DFT-r2SCAN predicts that a complex of added sulfur and a trivalent carbon center (back-bonded to three Si) near the interface in SiO2-covered polar-face 4H-SiC (0.9 Å from the SiO2/4H-SiC(000-1) C-face interface (interface 2), on the 4H-SiC side) (remark: one site in one model; shallow levels aren't counted; a lower structure may be missing; its depth differs with its charge) has a stable charge state at the VBM of 4H-SiC of 1 e and a q(EF = EC), 4H-SiC of -1 e.
TASK predicts that a C vacancy near the interface of Al2O3 on 4H-SiC(0001) (5.9 Å into the 4H-SiC from interface 2, the C face, (000-1), of 4H-SiC against Al2O3, at a site bonded to 4 Si) (remark: one site in one model; shallow levels aren't counted) has a stable charge state at the VBM of 4H-SiC of 2 e and a q(EF = EC), 4H-SiC of -2 e.